YB2C (P42/mbc) by r²SCAN+rVV10 => width of the hyperbolic range of photon energy 0.00 eV, chroma C* 7, lightness L* 64, redness a* 2, yellowness b* 7, least plasma energy over polarisations 1.85 eV